First-principles data

Q: What does LDA on r²SCAN geometries give for the (0001) 1SSF(4,2) in hexagonal carborundum (space group #186) (6H structure, Zhdanov numbers read going to the Si-terminated face, +3% strain perpendicular to the plane (tension positive), mechanical work at that constant stress taken into account)?
A: The step in an electron's potential energy across the fault (going towards the cation face) is 0.000 eV.

Task: estimate the HSE06 on r²SCAN geometries result for the I$_{1}$ stacking fault on (0001) in hexagonal gallium(III) nitride (space group #186) (biaxially compressed by 2% in the plane).
Answer: step in an electron's potential energy across the fault (going towards the cation face) -0.072 eV

Task: estimate the HSE06 on r²SCAN geometries result for the (111) CTB in cubic gallium(III) phosphide (space group #216) (twinned by rotation, not reflection, normal strain −3%, stress held constant and its work counted).
Answer: step in an electron's potential energy across the fault (going towards the cation face) -0.001 eV

Task: estimate the LDA on r²SCAN geometries result for the I2-type BSF on (0001) in hexagonal aluminium nitride (space group #186) (3% compressive strain normal to the plane, including the work done against the constant normal stress).
Answer: step in an electron's potential energy across the fault (going towards the cation face) -0.784 eV

Q: What does PBEsol on r²SCAN geometries give for the coherent twin boundary on (111) in BN (space group F-43m) (a rotation twin, under 2% compressive biaxial strain in the plane)?
A: The step in an electron's potential energy across the fault (going towards the cation face) is 0.024 eV.

Q: What does PBEsol on r²SCAN geometries give for the I$_{1}$ stacking fault on (0001) in hexagonal beryllia (space group #186)?
A: The step in an electron's potential energy across the fault (going towards the cation face) is -0.135 eV.

Task: estimate the LDA on r²SCAN geometries result for the (111) CTB in cubic gallium(III) antimonide (space group #216) (twinned by rotation, not reflection, normal strain −3%, stress held constant and its work counted).
Answer: step in an electron's potential energy across the fault (going towards the cation face) -0.006 eV

Q: What does PBEsol on r²SCAN geometries give for the intrinsic stacking fault on (111) in AlSb (space group F-43m) (under 3% tensile strain along the plane's normal, counting the work against that constant stress)?
A: The step in an electron's potential energy across the fault (going towards the cation face) is 0.005 eV.

Task: estimate the PBEsol on r²SCAN geometries result for the (111) CTB in cubic gallium(III) arsenide (space group #216) (rotation twin, 2% biaxial tensile strain in the plane).
Answer: step in an electron's potential energy across the fault (going towards the cation face) 0.006 eV

Q: What does PBEsol on r²SCAN geometries give for the twinned slab bounded by two (111) twin boundaries three interplanar spacings apart in cubic indium(III) arsenide (space group #216) (two-interface total)?
A: The step in an electron's potential energy across the fault (going towards the cation face) is 0.019 eV.

Task: estimate the HSE06 on r²SCAN geometries result for the intrinsic stacking fault on (111) in AlAs (space group F-43m) (under 3% compressive strain along the plane's normal, counting the work against that constant stress).
Answer: step in an electron's potential energy across the fault (going towards the cation face) 0.072 eV

Task: estimate the PBEsol on r²SCAN geometries result for the (111) extrinsic stacking fault in cubic boron monoarsenide (space group #216).
Answer: step in an electron's potential energy across the fault (going towards the cation face) -0.057 eV

Task: estimate the PBEsol on r²SCAN geometries result for the (111) ISF in cubic zinc telluride (space group #216) (2% biaxial tensile strain in the plane).
Answer: step in an electron's potential energy across the fault (going towards the cation face) -0.011 eV

Q: What does PBEsol on r²SCAN geometries give for the (111) extrinsic stacking fault in cubic zinc(II) selenide (space group #216)?
A: The step in an electron's potential energy across the fault (going towards the cation face) is 0.008 eV.

Q: What does LDA on r²SCAN geometries give for the (0001) lamella of four cubic-stacked layers in hexagonal indium(III) phosphide (space group #186) (two-interface total)?
A: The step in an electron's potential energy across the fault (going towards the cation face) is -0.029 eV.

Q: What does HSE06 on r²SCAN geometries give for the T2-type planar fault (I3) lying on (0001) in hexagonal cadmium(II) sulfide (space group #186)?
A: The step in an electron's potential energy across the fault (going towards the cation face) is -0.082 eV.

Task: estimate the LDA on r²SCAN geometries result for the (111) ISF in cubic indium(III) antimonide (space group #216) (3% compressive strain normal to the plane, including the work done against the constant normal stress).
Answer: step in an electron's potential energy across the fault (going towards the cation face) -0.005 eV

Q: What does PBEsol on r²SCAN geometries give for the (111) ISF in cubic zinc(II) sulfide (space group #216) (ε$_{zz}$ = +3% (z ∥ plane normal), enthalpy at the corresponding fixed σ$_{zz}$)?
A: The step in an electron's potential energy across the fault (going towards the cation face) is 0.012 eV.

Q: What does HSE06 on r²SCAN geometries give for the coherent twin boundary on (111) in CdTe (space group F-43m) (a rotation twin, under 2% compressive biaxial strain in the plane)?
A: The step in an electron's potential energy across the fault (going towards the cation face) is 0.002 eV.